Calculated properties

formula, space group, case, theory, remark, formation energy [eV]
InSb3Te6, -, "neutral Te vacancy (site 1 of 6) in a sheet, 20-atom cell, from the pure elements", MACE-MPA-0 (machine-learned potential), -, 0.78
PbHgTi4C2, "P-6m2, No. 187", "neutral Ti vacancy defect (site 1 of 2), 32-atom cell, from the pure elements", MACE-MPA-0 (machine-learned potential), -, 3.47
Mn2Co4GaSi, R-3m, "neutral Mn vacancy, 32-atom cell, from the pure elements", r2SCAN meta-GGA, doubtful: it includes the strain energy of another functional's geometry, 2.92
MoPt2, Immm, "neutral Mo vacancy, 27-atom cell, Pt-rich", DFT (PBEsol), -, 1.72
Pd5PtSi3, "Amm2, No. 38", "neutral Si-on-Pt antisite, 36-atom cell, from the pure elements", WC, doubtful: it includes the strain energy of another functional's geometry, 1.99
Al2In5N7, "C2, No. 5", "neutral Al vacancy defect, 28-atom cell, from the pure elements", DFT (PBEsol), -, 9.50
Sn3ZrO8, "Immm, No. 71", "neutral O vacancy defect (site 3 of 3), 24-atom cell, from the pure elements", DFT-LDA, -, 4.57
BiSbTe3, "C2/m, No. 12", "neutral Te-on-Sb antisite, 30-atom cell, from the pure elements", PBE+D3(BJ), -, 0.81